DFT results

ZrS (zirconium monosulfide) in #129, (110)-plane biaxial strain: -3% by DFT (r2SCAN) -> out-of-plane strain ε⊥ for the (110) orientation 1.018 %
ThCuPO in #129, (110)-plane biaxial strain: +1% by DFT (r2SCAN) -> out-of-plane strain ε⊥ for the (110) orientation -0.774 %
Rh8Ge in #139, (110)-plane biaxial strain: -3% by DFT (r2SCAN) -> out-of-plane strain ε⊥ for the (110) orientation 4.030 %
chalcopyrite cadmium tin arsenide, (110)-plane biaxial strain: +1.5% by DFT-PBEsol -> out-of-plane strain ε⊥ for the (110) orientation -1.135 %
HfMn2As2 in I4/mmm, -1% biaxial strain in the (110) plane by DFT (r2SCAN) -> out-of-plane strain ε⊥ for the (110) orientation 1.186 %
MnIr2Al3 in #123, (110)-plane biaxial strain: -2.4% by DFT-PBEsol -> out-of-plane strain ε⊥ for the (110) orientation 1.693 %
Hf2Ge in #140, (110)-plane biaxial strain: +1.6% by DFT (r2SCAN) -> out-of-plane strain ε⊥ for the (110) orientation -0.966 %
ScZrBi in #139, (110)-plane biaxial strain: -4.5% by DFT (r2SCAN) -> out-of-plane strain ε⊥ for the (110) orientation 3.372 %
YGaSnSi in #123, (110)-plane biaxial strain: +3% by DFT (r2SCAN) -> out-of-plane strain ε⊥ for the (110) orientation -1.532 %
NiPdAuZn3 in I4/mmm, +1.5% biaxial strain in the (110) plane by DFT (r2SCAN) -> out-of-plane strain ε⊥ for the (110) orientation -1.507 %
NbVF6 in #139, (110)-plane biaxial strain: -1% by DFT-PBEsol -> out-of-plane strain ε⊥ for the (110) orientation 0.145 %
ordered chalcopyrite zinc tin phosphide, (110)-plane biaxial strain: +3% by hybrid DFT (HSE06) -> out-of-plane strain ε⊥ for the (110) orientation -1.561 %